Relaxed structures from a DFT study of Si2H6 adsorbed on Ru/Si-terminated CsCl-type RuSi(110) precovered with 3.1 PF3 per nm²

They can include metastable forms and reference structures, such as a clean host or a free molecule. Learned potentials proposed many of the starting structures, and made any amorphous part.

A slab (F9H6P3Ru32Si34), relaxed in rev-vdW-DF2 with the first 32 atoms held:
84
Lattice="10.1525 0 0 -3.3842 9.5719 0 0 0 22.5" pbc="T T F"
Ru 0.846 1.196 6
Si 3.384 1.196 6
Ru 5.922 1.196 6
Si 8.46 1.196 6
Si 0 3.59 6
Ru 2.538 3.59 6
Si 5.076 3.59 6
Ru 7.614 3.59 6
Ru -0.846 5.982 6
Si 1.692 5.982 6
Ru 4.23 5.982 6
Si 6.768 5.982 6
Si -1.692 8.375 6
Ru 0.846 8.375 6
Si 3.384 8.375 6
Ru 5.922 8.375 6
Si 0 0 8.072
Ru 2.538 0 8.072
Si 5.076 0 8.072
Ru 7.614 0 8.072
Ru -0.846 2.393 8.072
Si 1.692 2.393 8.072
Ru 4.23 2.393 8.072
Si 6.768 2.393 8.072
Si -1.692 4.786 8.072
Ru 0.846 4.786 8.072
Si 3.384 4.786 8.072
Ru 5.922 4.786 8.072
Ru -2.538 7.179 8.072
Si 0 7.179 8.072
Ru 2.538 7.179 8.072
Si 5.076 7.179 8.072
Ru 0.906 1.173 10.134
Si 8.461 1.209 10.147
Ru 7.568 3.642 10.133
Si 1.702 5.986 10.135
Ru 4.3 5.955 10.129
Si -1.679 8.393 10.138
Ru 0.81 8.42 10.12
Si 3.41 1.237 10.154
Ru 5.953 1.191 10.162
Si -0.026 3.565 10.167
Ru 2.515 3.618 10.16
Si 5.094 3.613 10.169
Ru -0.823 5.981 10.165
Si 6.792 6.015 10.171
Si 3.375 8.343 10.154
Ru 5.912 8.401 10.165
Ru 9.255 2.352 12.088
Ru 2.525 7.112 12.068
Si 10.115 0.059 12.217
Si 1.61 2.379 12.212
Si 6.778 2.384 12.237
Ru 4.272 2.484 12.22
Si 3.362 4.793 12.224
Si 8.449 4.755 12.213
Si 0.068 7.168 12.193
Si 5.064 7.165 12.209
Ru -2.452 7.324 12.237
Si 1.719 9.486 12.186
Ru 2.647 0.104 12.338
Ru 5.992 4.884 12.35
Ru 0.804 4.744 12.362
Ru 4.177 9.51 12.363
H 4.29 2.62 13.94
H -2.497 7.161 13.957
Si 3.521 1.181 14.303
Si -1.546 8.494 14.298
P 0.661 4.785 14.561
P 5.866 4.8 14.585
P 4.176 9.272 14.556
H 4.598 0.536 15.105
H -0.543 7.792 15.158
F 2.995 8.476 15.239
H -2.476 9.198 15.228
H 2.59 1.783 15.298
F 4.447 4.911 15.286
F -0.726 5.12 15.252
F 5.337 8.473 15.277
F 0.955 3.485 15.407
F 6.358 3.506 15.35
F 1.553 5.785 15.391
F 7.569 0.958 15.505
F 6.603 5.851 15.502

A slab (F9H6P3Ru32Si34), relaxed in rev-vdW-DF2 with the first 32 atoms held:
84
Lattice="10.1525 0 0 -3.3842 9.5719 0 0 0 22.5" pbc="T T F"
Ru 0.846 1.196 6
Si 3.384 1.196 6
Ru 5.922 1.196 6
Si 8.46 1.196 6
Si 0 3.59 6
Ru 2.538 3.59 6
Si 5.076 3.59 6
Ru 7.614 3.59 6
Ru -0.846 5.982 6
Si 1.692 5.982 6
Ru 4.23 5.982 6
Si 6.768 5.982 6
Si -1.692 8.375 6
Ru 0.846 8.375 6
Si 3.384 8.375 6
Ru 5.922 8.375 6
Si 0 0 8.072
Ru 2.538 0 8.072
Si 5.076 0 8.072
Ru 7.614 0 8.072
Ru -0.846 2.393 8.072
Si 1.692 2.393 8.072
Ru 4.23 2.393 8.072
Si 6.768 2.393 8.072
Si -1.692 4.786 8.072
Ru 0.846 4.786 8.072
Si 3.384 4.786 8.072
Ru 5.922 4.786 8.072
Ru -2.538 7.179 8.072
Si 0 7.179 8.072
Ru 2.538 7.179 8.072
Si 5.076 7.179 8.072
Ru 5.881 1.25 10.107
Ru 4.31 5.934 10.122
Si 1.708 5.994 10.145
Si -1.684 8.384 10.136
Ru 0.804 8.424 10.111
Si 3.387 8.364 10.11
Ru 5.973 8.352 10.099
Ru 0.843 1.21 10.186
Si 3.395 1.23 10.166
Si 8.43 1.173 10.157
Si -0.008 3.59 10.19
Ru 2.5 3.618 10.171
Si 5.091 3.6 10.165
Ru 7.634 3.592 10.194
Ru -0.82 5.974 10.177
Si 6.788 5.999 10.187
Ru 2.583 7.163 12.04
Ru 4.17 9.521 12.047
Si 6.72 2.348 12.211
Si 1.637 2.402 12.224
Ru 4.221 2.464 12.226
Si -1.681 4.777 12.24
Si 3.401 4.817 12.182
Si 0.083 7.209 12.16
Ru -2.492 7.312 12.235
Si 6.672 9.558 12.165
Ru 2.648 0.049 12.347
Si 5.072 7.22 12.278
Si 1.743 9.483 12.269
Ru 9.263 2.313 12.367
Ru 0.824 4.816 12.381
Ru 5.992 4.858 12.363
H -2.313 7.018 13.928
H 4.16 2.595 13.953
Si 3.572 1.083 14.318
Si -1.656 8.518 14.3
P 9.014 2.032 14.548
P 5.809 5.014 14.589
P 1.113 5.113 14.557
H 4.733 0.449 15.022
F 8.443 0.663 15.093
F 1.653 6.499 15.09
H -2.723 9.124 15.145
F 4.738 6.015 15.194
H -0.692 7.893 15.263
H 2.661 1.598 15.386
F 8.05 2.962 15.387
F 2.122 4.203 15.37
F 0.109 2.134 15.515
F 5.414 3.773 15.484
F -0.116 4.993 15.544
F 7.023 5.511 15.47

A slab (F9H6P3Ru32Si34), relaxed in rev-vdW-DF2 with the first 32 atoms held:
84
Lattice="10.1525 0 0 -3.3842 9.5719 0 0 0 22.5" pbc="T T F"
Ru 0.846 1.196 6
Si 3.384 1.196 6
Ru 5.922 1.196 6
Si 8.46 1.196 6
Si 0 3.59 6
Ru 2.538 3.59 6
Si 5.076 3.59 6
Ru 7.614 3.59 6
Ru -0.846 5.982 6
Si 1.692 5.982 6
Ru 4.23 5.982 6
Si 6.768 5.982 6
Si -1.692 8.375 6
Ru 0.846 8.375 6
Si 3.384 8.375 6
Ru 5.922 8.375 6
Si 0 0 8.072
Ru 2.538 0 8.072
Si 5.076 0 8.072
Ru 7.614 0 8.072
Ru -0.846 2.393 8.072
Si 1.692 2.393 8.072
Ru 4.23 2.393 8.072
Si 6.768 2.393 8.072
Si -1.692 4.786 8.072
Ru 0.846 4.786 8.072
Si 3.384 4.786 8.072
Ru 5.922 4.786 8.072
Ru -2.538 7.179 8.072
Si 0 7.179 8.072
Ru 2.538 7.179 8.072
Si 5.076 7.179 8.072
Ru 0.888 1.152 10.126
Si 3.375 1.182 10.145
Si -0.013 3.586 10.143
Ru 7.545 3.614 10.133
Ru 4.279 5.923 10.134
Si -1.717 8.34 10.148
Ru 0.794 8.397 10.122
Si 3.385 8.363 10.143
Ru 5.931 1.175 10.172
Si 8.474 1.227 10.159
Ru 2.511 3.592 10.17
Si 5.054 3.558 10.185
Ru -0.828 5.955 10.157
Si 1.717 6.005 10.157
Si 6.754 5.962 10.154
Ru 5.889 8.384 10.156
Ru -0.825 2.453 12.077
Ru 2.595 7.213 12.077
Si -0.013 0.078 12.188
Si 1.622 2.414 12.215
Si 6.798 2.383 12.222
Si 3.367 4.803 12.224
Si 8.443 4.768 12.224
Ru 7.553 7.11 12.204
Si 0.084 7.191 12.185
Si 5.065 7.156 12.227
Si 1.728 9.512 12.213
Ru 4.125 2.268 12.257
Ru -0.912 9.448 12.326
Ru 7.657 0.04 12.364
Ru 5.857 4.68 12.356
Ru 0.861 4.85 12.363
H 7.505 6.991 13.92
H 4.241 2.372 13.986
Si 3.264 1.044 14.305
Si -1.724 8.324 14.291
P 7.782 0.022 14.564
P 5.803 4.608 14.592
P 0.824 4.964 14.564
H 4.206 0.331 15.21
H 2.26 1.703 15.184
H -0.763 7.631 15.197
H -2.702 9.006 15.188
F 8.752 1.044 15.28
F 6.341 3.315 15.333
F 4.406 4.688 15.333
F -0.565 4.951 15.324
F 1.449 6.233 15.268
F 4.867 8.281 15.316
F 6.519 0.3 15.465
F 1.532 3.884 15.467
F 6.552 5.663 15.5

A slab (F9H6P3Ru32Si34), relaxed in rev-vdW-DF2 with the first 32 atoms held:
84
Lattice="10.1525 0 0 -3.3842 9.5719 0 0 0 22.5" pbc="T T F"
Ru 0.846 1.196 6
Si 3.384 1.196 6
Ru 5.922 1.196 6
Si 8.46 1.196 6
Si 0 3.59 6
Ru 2.538 3.59 6
Si 5.076 3.59 6
Ru 7.614 3.59 6
Ru -0.846 5.982 6
Si 1.692 5.982 6
Ru 4.23 5.982 6
Si 6.768 5.982 6
Si -1.692 8.375 6
Ru 0.846 8.375 6
Si 3.384 8.375 6
Ru 5.922 8.375 6
Si 0 0 8.072
Ru 2.538 0 8.072
Si 5.076 0 8.072
Ru 7.614 0 8.072
Ru -0.846 2.393 8.072
Si 1.692 2.393 8.072
Ru 4.23 2.393 8.072
Si 6.768 2.393 8.072
Si -1.692 4.786 8.072
Ru 0.846 4.786 8.072
Si 3.384 4.786 8.072
Ru 5.922 4.786 8.072
Ru -2.538 7.179 8.072
Si 0 7.179 8.072
Ru 2.538 7.179 8.072
Si 5.076 7.179 8.072
Ru 0.886 1.154 10.124
Si 3.375 1.183 10.145
Si -0.012 3.586 10.143
Ru 7.544 3.615 10.133
Ru 4.278 5.924 10.133
Si -1.717 8.34 10.148
Ru 0.793 8.399 10.124
Si 3.385 8.363 10.143
Ru 5.933 1.174 10.171
Si 8.473 1.228 10.158
Ru 2.513 3.592 10.171
Si 5.054 3.558 10.185
Ru -0.827 5.955 10.156
Si 1.717 6.005 10.158
Si 6.754 5.962 10.154
Ru 5.89 8.384 10.156
Ru -0.829 2.455 12.077
Ru 2.592 7.216 12.078
Si -0.015 0.081 12.186
Si 1.623 2.41 12.213
Si 6.794 2.383 12.223
Si 3.367 4.808 12.222
Si 8.443 4.768 12.226
Ru 7.563 7.104 12.203
Si 0.081 7.192 12.186
Si 5.066 7.156 12.225
Si 1.731 9.513 12.215
Ru 4.138 2.26 12.256
Ru -0.927 9.459 12.326
Ru 7.664 0.038 12.363
Ru 5.852 4.685 12.356
Ru 0.866 4.845 12.363
H 7.491 7.002 13.92
H 4.212 2.393 13.987
Si 3.272 1.039 14.306
Si -1.727 8.326 14.291
P 7.786 0.03 14.564
P 5.799 4.612 14.592
P 0.821 4.961 14.564
H 4.222 0.319 15.197
H 2.276 1.692 15.198
H -0.761 7.635 15.193
H -2.705 9.004 15.191
F 8.762 1.049 15.275
F 6.333 3.318 15.333
F 4.401 4.696 15.333
F -0.569 4.948 15.322
F 1.445 6.229 15.27
F 4.865 8.289 15.32
F 6.526 0.319 15.465
F 1.527 3.879 15.466
F 6.55 5.665 15.5

A slab (F9H6P3Ru32Si34), relaxed in rev-vdW-DF2 with the first 32 atoms held:
84
Lattice="10.1525 0 0 -3.3842 9.5719 0 0 0 27.5" pbc="T T F"
Ru 0.846 1.196 6
Si 3.384 1.196 6
Ru 5.922 1.196 6
Si 8.46 1.196 6
Si 0 3.59 6
Ru 2.538 3.59 6
Si 5.076 3.59 6
Ru 7.614 3.59 6
Ru -0.846 5.982 6
Si 1.692 5.982 6
Ru 4.23 5.982 6
Si 6.768 5.982 6
Si -1.692 8.375 6
Ru 0.846 8.375 6
Si 3.384 8.375 6
Ru 5.922 8.375 6
Si 0 0 8.072
Ru 2.538 0 8.072
Si 5.076 0 8.072
Ru 7.614 0 8.072
Ru -0.846 2.393 8.072
Si 1.692 2.393 8.072
Ru 4.23 2.393 8.072
Si 6.768 2.393 8.072
Si -1.692 4.786 8.072
Ru 0.846 4.786 8.072
Si 3.384 4.786 8.072
Ru 5.922 4.786 8.072
Ru -2.538 7.179 8.072
Si 0 7.179 8.072
Ru 2.538 7.179 8.072
Si 5.076 7.179 8.072
Ru 0.898 1.155 10.131
Ru 5.981 1.155 10.149
Ru 2.534 3.594 10.09
Ru 7.556 3.626 10.133
Ru 4.289 5.949 10.133
Ru -0.839 5.979 10.09
Ru 0.794 8.421 10.134
Ru 5.866 8.415 10.147
Si 3.397 1.221 10.169
Si 8.478 1.221 10.174
Si 0.003 3.593 10.166
Si 5.059 3.572 10.167
Si 1.689 5.977 10.167
Si 6.787 6.003 10.167
Si 3.367 8.349 10.178
Si -1.704 8.354 10.165
Ru -0.832 2.418 12.093
Ru 4.234 2.399 12.111
Ru 0.847 4.781 12.127
Ru -2.528 7.18 12.108
Ru 2.517 7.154 12.097
Si 0.001 0.021 12.215
Si 6.785 2.398 12.216
Si 5.051 7.164 12.216
Si 1.688 9.547 12.216
Ru 2.534 0.008 12.337
Si 1.683 2.415 12.274
Si -1.665 4.787 12.271
Si 3.355 4.78 12.274
Ru 5.926 4.795 12.336
Si 0.004 7.146 12.268
Ru 4.237 9.568 12.364
P 2.556 0.008 14.556
P 7.618 0.028 14.582
P 5.982 4.821 14.554
F 8.52 1.076 15.339
F 3.081 1.286 15.32
F 6.541 3.573 15.348
F 6.845 5.928 15.281
F 0.015 8.505 15.346
F 6.274 0.303 15.368
F 4.654 5.008 15.384
F 4.677 8.315 15.387
F -2.18 9.399 15.354
H 0.127 3.505 16.039
Si 0.323 3.449 17.522
H 1.777 3.239 17.792
H 0.3 6.602 17.92
H -0.435 2.277 18.053
H -1.889 5.616 18.269
Si -0.425 5.438 18.511
H -0.18 5.418 19.983

A slab (F9H6P3Ru32Si34), relaxed in rev-vdW-DF2 with the first 32 atoms held:
84
Lattice="10.1525 0 0 -3.3842 9.5719 0 0 0 27.5" pbc="T T F"
Ru 0.846 1.196 6
Si 3.384 1.196 6
Ru 5.922 1.196 6
Si 8.46 1.196 6
Si 0 3.59 6
Ru 2.538 3.59 6
Si 5.076 3.59 6
Ru 7.614 3.59 6
Ru -0.846 5.982 6
Si 1.692 5.982 6
Ru 4.23 5.982 6
Si 6.768 5.982 6
Si -1.692 8.375 6
Ru 0.846 8.375 6
Si 3.384 8.375 6
Ru 5.922 8.375 6
Si 0 0 8.072
Ru 2.538 0 8.072
Si 5.076 0 8.072
Ru 7.614 0 8.072
Ru -0.846 2.393 8.072
Si 1.692 2.393 8.072
Ru 4.23 2.393 8.072
Si 6.768 2.393 8.072
Si -1.692 4.786 8.072
Ru 0.846 4.786 8.072
Si 3.384 4.786 8.072
Ru 5.922 4.786 8.072
Ru -2.538 7.179 8.072
Si 0 7.179 8.072
Ru 2.538 7.179 8.072
Si 5.076 7.179 8.072
Ru 0.899 1.152 10.132
Ru 5.979 1.154 10.149
Ru 2.532 3.592 10.09
Ru 7.554 3.624 10.133
Ru 4.287 5.948 10.132
Ru -0.839 5.978 10.091
Ru 0.793 8.42 10.135
Ru 5.864 8.415 10.149
Si 3.395 1.22 10.17
Si 8.478 1.221 10.175
Si 0.005 3.595 10.167
Si 5.058 3.572 10.167
Si 1.69 5.978 10.169
Si 6.786 6.001 10.166
Si -1.703 8.353 10.167
Si 3.368 8.351 10.177
Ru -0.83 2.423 12.091
Ru 4.229 2.396 12.111
Ru 0.849 4.785 12.128
Ru -2.529 7.174 12.107
Ru 2.52 7.159 12.097
Si 0.003 0.025 12.213
Si 6.786 2.402 12.212
Si 5.047 7.165 12.22
Si 1.69 9.548 12.218
Ru 2.53 0.002 12.34
Si 1.688 2.419 12.276
Si -1.664 4.788 12.275
Si 3.355 4.778 12.271
Ru 5.92 4.795 12.336
Si 0.005 7.149 12.269
Ru 7.627 0.003 12.363
P 7.627 0.099 14.579
P 5.976 4.836 14.553
P -0.851 9.535 14.561
F 6.327 0.567 15.347
F 8.653 1.067 15.285
F 6.673 6.059 15.265
F 0.213 8.663 15.334
F -2.13 9.026 15.337
F 2.744 1.309 15.358
F 6.705 3.684 15.354
F 4.633 4.835 15.384
F 4.534 8.384 15.441
H -0.503 4.664 16.174
Si -0.683 4.771 17.657
H -1.877 5.629 17.924
H 7.945 2.004 18.062
H 0.522 5.446 18.227
H 0.198 1.765 18.277
Si 9.184 2.641 18.598
H 9.058 2.74 20.082

A slab (F9P3Ru32Si32), relaxed in rev-vdW-DF2 with the first 32 atoms held:
76
Lattice="10.1525 0 0 -3.3842 9.5719 0 0 0 22.5" pbc="T T F"
Ru 0.846 1.196 6
Si 3.384 1.196 6
Ru 5.922 1.196 6
Si 8.46 1.196 6
Si 0 3.59 6
Ru 2.538 3.59 6
Si 5.076 3.59 6
Ru 7.614 3.59 6
Ru -0.846 5.982 6
Si 1.692 5.982 6
Ru 4.23 5.982 6
Si 6.768 5.982 6
Si -1.692 8.375 6
Ru 0.846 8.375 6
Si 3.384 8.375 6
Ru 5.922 8.375 6
Si 0 0 8.072
Ru 2.538 0 8.072
Si 5.076 0 8.072
Ru 7.614 0 8.072
Ru -0.846 2.393 8.072
Si 1.692 2.393 8.072
Ru 4.23 2.393 8.072
Si 6.768 2.393 8.072
Si -1.692 4.786 8.072
Ru 0.846 4.786 8.072
Si 3.384 4.786 8.072
Ru 5.922 4.786 8.072
Ru -2.538 7.179 8.072
Si 0 7.179 8.072
Ru 2.538 7.179 8.072
Si 5.076 7.179 8.072
Ru 0.79 1.242 10.142
Ru 5.924 1.208 10.075
Ru 2.487 3.625 10.148
Ru 4.295 5.932 10.131
Ru 0.837 8.373 10.067
Si 3.376 8.382 10.146
Ru 5.923 8.372 10.082
Si 3.386 1.189 10.169
Si 8.44 1.174 10.17
Si -0.001 3.591 10.201
Si 5.061 3.559 10.178
Ru 7.614 3.597 10.185
Ru -0.796 5.94 10.151
Si 1.707 6.008 10.166
Si 6.79 6.002 10.181
Si -1.688 8.379 10.165
Ru 4.218 2.357 12.115
Ru -2.529 7.198 12.112
Ru 2.563 7.208 12.076
Ru -0.842 9.569 12.105
Ru 4.2 9.553 12.093
Si 6.725 2.368 12.204
Si -1.688 4.795 12.24
Si 3.397 4.781 12.179
Si 0.008 7.23 12.243
Si 5.088 7.213 12.244
Si -3.365 9.544 12.224
Si 1.696 2.367 12.277
Ru 9.274 2.352 12.345
Ru 0.874 4.827 12.361
Ru 5.921 4.79 12.351
Si 1.669 9.549 12.361
P 9.113 1.98 14.53
P 5.778 4.92 14.558
P 1.123 5.105 14.555
F 8.557 0.586 15.035
F 1.658 6.489 15.099
F 4.681 5.854 15.212
F 0.254 2.013 15.435
F 8.195 2.879 15.444
F 5.456 3.626 15.397
F 2.118 4.181 15.36
F 7.001 5.455 15.395
F -0.117 4.981 15.523
